Calculations on V_O + 2 F near the a-SiO2/a-InGaZnO4 interface (1.2 Å from interface 2 on the amorphous InGaZnO4 side) with r2SCAN (remark: one site in one model; not checked against measurements) yield a binding energy (positive if bound) relative to 2 separate atoms of interstitial F 5.1 Å into the amorphous InGaZnO4, Fermi level at the CBM of amorphous InGaZnO4 of 2.59 eV.